With BEEF-vdW on rev-vdW-DF2 geometries, we obtain for an ordered monolayer of the phosphonic acid C6H2F5O3P (R-PO(OH)2 → RPO3H* + H*, R = pentafluorophenyl, H* on a surface anion) on ZrO2(-111) (monoclinic, clean surface) (3-molecule cell, 3.38 molecules/nm²) (remark: this kind of calculation missed its lab check; such changes were mostly too negative; protons moved, so the layer isn't quite the equation's product) a coating-induced vacuum level shift without band bending of 0.49 eV.